Crystal  Symmetry  System  Theory  Remark  Calculated band gap [eV]  experiment
B2 caesium iodide  -  -  HSE06@PBE  -  4.56  band gap = 6.2 eV
CaPd2As2  I4/mmm  on the lattice of BaPd2As2  DFT-PBE  -  0.00  unstrained CaPd2As2 (ThCr2Si2 type, collapsed tetragonal, I4/mmm): band gap = 0 eV (a metal, no gap)
HfSiC₂  P6₃mc  +1.6% biaxial strain parallel to (0001), zero out-of-plane strain  HSE06@PBE  -  1.94  -
Al₃NPAs  P3m1  uniaxial strain ε = +2.4% along [0001]  r2SCAN+D4  -  0.00  -
trigonal dilithium hexafluorozirconate  -  -1% biaxial strain parallel to (0001)  PBE0@PBE  -  10.37  -
In₂SeS  P3m1  -  PBE+D3(BJ)  -  0.46  -
Ge₃Si  P4̄m2  -3% biaxial strain parallel to (100), zero out-of-plane strain  DFT-PBEsol  doubtful: the gap is so narrow that the bands may be crossed or inverted  0.05  -
SnReS3Se  P3m1  -  DFT-PBE  -  0.00  -
potassium lanthanum zirconium selenide KLaZr₂Se₆  P4/mmm  4.5 GPa  DFT-HSE06  doubtful: the step to a band edge, which was taken from another method's bands, may not hold here  0.29  -
aluminium arsenide (AlAs)  P6₃/mmc  -  HSE06+D3(BJ)  -  0.00  AlAs (F-43m): band gap = 2.17 eV (298 K)
Fe-Co-Ga compound FeCoGa₂  P4/mmm  -  DFT-PBEsol  -  0.00  -
Ge₅SiN₈  F4̄3m  uniaxial strain ε = +1% along [001]  DFT (LDA)  -  1.68  -
barium lead zirconium oxide BaPbZr₂O₆  Pmm2  uniaxial strain ε = +1.5% along [001]  HSE06@PBE  -  4.96  -
CdMg3S2Se2  Cmm2  -  HSE06@PBE  -  3.13  -
MgPt2In3  R3m  -  WC  -  0.00  -
RbOH  P21/m  -0.75% biaxial strain in the (010) plane  GW (G₀W₀@PBE)  -  5.85  -